Calculated properties

| formula | symmetry | case | theory | remark | result |
|---|---|---|---|---|---|
| Sc3GaO | Pm-3m | neutral gallium-on-scandium antisite, simulation box of 40 atoms | PBEsol | - | density of states within about 0.4 eV of the Fermi level 0.604 states/eV per atom |
| Ti5In4 | I4/mmm | - | r²SCAN | - | lattice constant a 10.20 Å; lattice constant c 3.283 Å; density 6.794 g/cm³; mean distance to the nearest neighbour 2.865 Å; shortest distance between two atoms 2.811 Å |
| Zr2Nb3Fe | R-3m | substitutional cobalt impurity at the iron site, 1 out of 4 | mBEEF | - | density of states within about 0.4 eV of the Fermi level 0.914 states/eV per atom |
| Hf2AlC MAX phase(11-20) surface | - | 4.9 Å thin film | r²SCAN | - | density of states within about 0.2 eV of the Fermi level 0.747 states/eV per atom |
| zircon-type LuCrO4(110) surface | - | 7.4 Å thin film | PBEsol | - | net moment 0.2 μB per atom |
| Ba2PtPdGa6 | R-3m | - | MVS | - | density of states within about 0.4 eV of the Fermi level 0.239 states/eV per atom |
| ordered Ta0.5Nb0.5W2 | P-3m1 | - | SOGGA | doubtful: it includes the strain energy of another functional's geometry | energy of formation -0.1 eV per atom |
| ordered AlP0.25As0.75 | Pmn2_1 | neutral phosphorus-on-aluminum antisite (site 2 of 4), 32 atoms per supercell, pure elements as reference | r2SCAN+D3(BJ) | - | defect formation energy 3.2 eV |